The (001) surface of body-centered cubic niobium metal (21.5 Å thick) was studied in revPBE (remark: doubtful: it includes the strain energy of another functional's geometry), where its surface energy equals 2.2 J/m². When Nb (Im-3m) is measured, the mean surface energy is 2.1 J/m² (high temperature, near melting point).

The (110) surface of β-NiMn (12.2 Å thick) was studied in WC (remark: doubtful: it includes the strain energy of another functional's geometry), where its surface energy equals 2.2 J/m².